Simulation summary

Formula & Symmetry & Case & Theory & Remark & Result \\
\hline
phosphorus-doped TiO$_{2}$ (anatase) with titanium vacancies (Ti sites per 16 f.u.: 4 substituted, 1 empty) & - & relaxed to zero stress, lowest-energy configuration sampled, SG P1 & r²SCAN+rVV10 & not checked against measurements & normalised weight w_O at the valence band edge 0.96; Ti character of the CBM 0.92; O character of the CBM 0.08 \\
the reaction H2* → 2 H* on Si-terminated TaSi2(10-12) precovered with 11.8 Si per nm² & - & 1.53 nm² cell & harmonic transition-state theory on RPBE//rev-vdW-DF2 & - & 200 °C forward rate constant, log10(k/s⁻¹) 3.7; 300 °C forward rate constant, log10(k/s⁻¹) 4.8; 400 °C forward rate constant, log10(k/s⁻¹) 5.5; log10 of the reverse rate constant in s⁻¹ at 300 °C, per site at unit coverages -1.4; common logarithm of the reaction probability per molecule striking the surface from the gas at 300 °C -8.0 \\
wurtzite CdSe & P6$_{3}$mc & niobium incorporated on the cadmium sublattice & DD-RSH-CAM & - & shortest Nb–Se bond length, q = +3 2.41 angstrom; Nb off-site displacement, q = +3 0.02 angstrom; shortest Nb–Se bond length, q = +2 2.47 angstrom; Nb off-site displacement, q = +2 0.02 angstrom; shortest Nb–Se bond length, q = +1 2.54 angstrom; Nb off-site displacement, q = +1 0.03 angstrom \\
gas-phase dissociative electron attachment e⁻ + CoCp(py) → Co(py) + Cp⁻ & - & py: pyridine & r²SCAN-D4//ωB97X-D3(BJ) & not checked against measurements & thermodynamic threshold energy at 0 K 2.10 eV \\
Ru & Fm-3m & in biaxial tension in (110), equal strains in the plane, free along its normal & r2SCAN & past the first instability in r2SCAN & in-plane normal stress component parallel to [001] at the stress maximum (positive if tensile) 40.8 GPa; in-plane normal stress component orthogonal to [001] at the stress maximum (positive if tensile) 49.5 GPa; min. Ru-Ru distance at max. stress (neighbors defined at zero strain) 2.5 angstrom; longest Ru–Ru bond length at peak stress (bonds as defined in the unstrained crystal) 3.05 angstrom \\
transition state of the gas-phase protolysis Pt(MeCp)(CH3)3 + PH3 → Pt(MeCp)(CH3)2(PH2) + CH4 & - & singlet reaction channel & ωB97X-D3(BJ) & - & bond-breaking Pt···C distance 2.20 angstrom; Mayer bond order of the breaking Pt–C bond 0.62; bond-breaking H···P distance 1.81 angstrom; Mayer bond order of the breaking H–P bond 0.40; d(Pt–P) of the forming bond 2.50 angstrom; forming-bond Pt-P Mayer BO 0.57 \\
Al$_{2}$O$_{3}$/Ge(001) interface & - & added F atom (bonded to 1 Al at 1.92 Å and 1 Ge at 2.02 Å with an angle of 126°; 0.4 Å into the amorphous Al2O3 from the interface) at a Ge dangling bond (backed by three Ge) with added F (charge 0; 0.1 Å into the amorphous Al2O3 from the interface) in a stack & PBEsol ΔSCF on HSE06 geometries & atoms' shifts narrowly missed their lab check; one small model of the interface; includes a wider rearrangement of the stack & F 1s BE (vs. Ge VBM, calibrated to one measured peak) 684.42 eV \\
gaseous Si(OMe)3(dmae) & - & name: (2-dimethylaminoethoxy)trimethoxysilane & binary-encounter-Bethe (BEB) theory on G0W0 levels//ωB97X-D3(BJ) & not checked against measurements & total electron ionization cross section at 10 eV 0.235 Å²; total electron ionization cross section at 12 eV 1.02 Å²; total electron ionization cross section at 15 eV 3.72 Å²; total electron ionization cross section at 20 eV 10.6 Å²; total electron ionization cross section at 30 eV 21.2 Å²; total electron ionization cross section at 50 eV 30.5 Å² \\
TaBr$_{4}$ + GeH$_{3}$Br abstraction channel of the gas-phase TaBr$_{5}$ + GeH$_{3}$ reaction & - & - & PBE0-D3(BJ) on a saddle from the learned potential OrbMol-v2 & not checked against measurements; DFT didn't confirm this saddle; strong spin-orbit coupling is left out & electronic energy of the doublet transition state relative to the separated reactants -61.5 kJ mol⁻¹ \\
single lead adatom on a bare TaC(100) surface & - & - & r²SCAN+rVV10 & - & nearest-neighbour distance to C at the preferred adsorption site 2.32 angstrom; adsorption height at the most stable site, measured from the clean surface's topmost atom 2.22 angstrom; Bader charge q in the most favorable site 0.02 e; absolute Hirshfeld spin moment of the adatom at its most stable site 0.00 μB \\
W & Im-3m & random distribution of S on the W sublattice, 3.0 defects per 100 lattice sites & PBEsol & - & crystal density 19.2 g/cm^3; relative volume difference from the pristine crystal with the same number of sites (uncertain by 0.5 percentage points or more) -0.3 % \\
antipolar o-Hf$_{0.5}$Zr$_{0.5}$O$_{2}$ (Pbca) with 12.5% Eu cation substitution compensated by 3.12% vacancies on the O sublattice & - & stress-free, Hf$_{14}$Zr$_{14}$Eu$_{4}$O$_{62}$ SQS supercell, one configuration & PBEsol & not checked against measurements & total energy relative to the ferroelectric orthorhombic phase (Pca21) 0.1 meV per formula unit \\
ordered AlSb$_{0.5}$As$_{0.5}$ & P-4m2 & potassium interstitial, alloy with ordered site occupancies, growth conditions best suited to forming the defect, μ_K − μ_K(elemental) = -0.99 eV & r²SCAN+rVV10 with HSE06 band edges & a lower state may be missing; not checked against measurements & E$_{form}$ at the VBM (q = +1) 1.81 eV; midgap formation energy 2.48 eV \\
hydroxylated rutile SnO$_{2}$(110) with terminal OH at 4.7 nm⁻² and bridging OH at 4.7 nm⁻² & - & reaction OH* + H2O2 → OOH* + H2O (surface group's replacement), surface cell area 1.29 nm² & transition-state theory on r²SCAN+rVV10 & not checked against measurements; a lower path may exist; sensitive to the slab's thickness & log10 of the gas-surface reaction rate in s⁻¹ per free site at a reactant gas pressure of 1 Torr and 100 °C -4.5; log10 of the gas-surface reaction rate in s⁻¹ per free site at a reactant gas pressure of 1 Torr and 200 °C -3.3; log10 of the gas-surface reaction rate in s⁻¹ per free site at a reactant gas pressure of 1 Torr and 300 °C -2.5; log10 of the gas-surface reaction rate in s⁻¹ per free site at a reactant gas pressure of 1 Torr and 400 °C -2.0; log10[k(100 °C)/s⁻¹], starting from the adsorbed state -1.2; log10[k(200 °C)/s⁻¹], starting from the adsorbed state 1.6 \\
GeSe in the amorphous state & - & reaction Ge-Ge + H2O → Ge-OH + H-Ge of one molecule with one Ge-Ge bond, d(Ge–Ge) = 2.59 Å, bond selected for a low-lying TS and product, attacked Ge bonded to 2 Se + 1 Ge, leaving Ge bonded to 3 Se + 1 Ge, angles 107°, 116°, 122° to the bond & r²SCAN+rVV10 & not checked against measurements; a learned potential made the glass & ΔE(free molecule + empty glass → pre-reaction complex) -0.07 eV \\
oxygen atom transfer TS, Ru(CH$_{2}$CHCHCH$_{2}$)(CO)$_{2}$ + N$_{2}$O → RuO(CH$_{2}$CHCHCH$_{2}$)(CO)$_{2}$ + N$_{2}$, in the gas phase & - & singlet reaction channel & ωB97X-D3(BJ) & - & magnitude of ν$_{imag}$ 843 cm-1; sum of Hirshfeld charges on the atoms of the first reactant 0.07 e \\
o-HfO$_{2}$ & Pca2$_{1}$ & lanthanum incorporated on the hafnium sublattice, charge +2, spin 3/2, about C1 symmetry, nucleus: O with 1 O at 2.08 Å and 4 Hf at 2.20 to 2.32 Å, 6.33 Å from the atom with the most spin & HSE06 & a lower, rearranged state exists; the ground state is unsure; the defect's images may have set the spin's place; the electron may be partly the host's own & isotropic hyperfine interaction with the oxygen-17 nucleus -23.4 MHz; anisotropic ¹⁷O hyperfine coupling constant b (A∥ = a + 2b) -21.6 MHz; ¹⁷O nuclear quadrupole coupling e²Qq/h -6.35 MHz; EFG asymmetry parameter η 0.25; net unpaired spin inside the atomic Voronoi polyhedron 0.395 electrons; local s-channel spin population (PAW-sphere projection) 0.011 electrons \\
aqueous complexation reaction [Co(C$_{3}$H$_{4}$N$_{2}$)(H$_{2}$O)$_{5}$]3+ + C$_{3}$H$_{4}$N$_{2}$ = [Co(C$_{3}$H$_{4}$N$_{2}$)$_{2}$(H$_{2}$O)$_{4}$]3+ + H$_{2}$O & - & ligand, in any protonation state: pyrazole & LC-ωPBE-D3(BJ)/SMD//B3LYP-D4 with no outer waters & the same calculation in ωB97M-V/SMD missed its lab check; the method's mean absolute error on like measurements is 10.4 log units & log K for binding at 25 °C 9.2 \\
CHOH(ads) → CH(ads) + OH(ads) on Ni$_{2}$Al$_{3}$(10-11) with Al termination & - & - & rev-vdW-DF2 & this method missed its lab check & reaction barrier measured from the adsorbed reactant 0.25 eV \\
surface-hydroxylated hexagonal La$_{2}$O$_{3}$(0001) with a rearranged, OH-bearing structure, after replacement of 7.5 × 10¹⁴ OH/cm² with Br & - & reaction OH(surface) + HBr(g) → Br(surface) + H2O(g), surface unit cell of 1.20 nm² & r²SCAN+rVV10 & not checked against measurements; a rebuilt layer, which a real surface needn't reach & mean reaction energy between 5.0 nm⁻² and this coverage -0.47 eV \\
bare (101)-oriented anatase TiO$_{2}$ substrate & - & ordered monolayer of the alcohol C10H5F17O (R-OH → RO* + H*, R = 1H,1H,2H,2H-perfluorodecyl, H* on a surface anion), coverage 2.58 molecules nm⁻², 1 per surface cell & r²SCAN+rVV10 on rev-vdW-DF2 geometries & not checked against measurements; protons moved, so the layer isn't quite the equation's product & monolayer formation energy per molecule from the uncoated substrate and the vapor (negative values favorable) -1.96 eV \\
bixbyite In$_{2}$O$_{3}$ & - & nitrogen-titanium pair (N$_{\mathrm{O}}$–Ti$_{\mathrm{In}}$), charge +3, C1 symmetry, local vibrational mode: the 2nd highest of 2 found about its light atoms, mainly a stretch of Ti-N & r2SCAN & its lab check passed, but had no case like this; may lie within the host's longitudinal optical band & harmonic vibrational frequency 642 cm-1; localised-mode wavenumber in the harmonic approximation for ¹⁵N rather than ¹⁴N on the defect's N site 639 cm-1; harmonic wavenumber with ⁴⁶Ti in place of ⁴⁸Ti at a Ti 1.98 Å from the defect's N 644 cm-1 \\
non-crystalline In–Ga–Zn oxide with [In]:[Ga]:[Zn] = 1:2:1 & - & O atom (bonded to 2 In and 1 Ga at 1.83 to 2.16 Å), quenched sample no. 7, free of defects & r²SCAN with semicore states & such values missed their lab check; a learned potential made the glass & ¹⁷O quadrupole coupling constant (C_Q) 5.55 MHz \\
Zr$_{2}$Al$_{2}$O$_{7}$ in the amorphous state & - & one N2 molecule & transition-state theory on r²SCAN on r²SCAN+rVV10 geometries & not checked against measurements; a learned potential made the glass; for the intact gas, which may also react with the glass; uncertain by an order of magnitude or more; a real film may be far more permeable; in some cells the gas is partly an ion, which semilocal DFT favours, or one of the path's saddles is unconfirmed, so the barrier may be too low, or a lower path may be missing, or the barrier is only a lower bound for its path & base-10 logarithm of the dilute-gas permeability P in mol/(m s Pa) at 25 °C, median across 5 cells -107.0; base-10 logarithm of the dilute-gas permeability P in mol/(m s Pa) at 200 °C, median across 5 cells -73.3; base-10 logarithm of the dilute-gas permeability P in mol/(m s Pa) at 400 °C, median across 5 cells -56.2 \\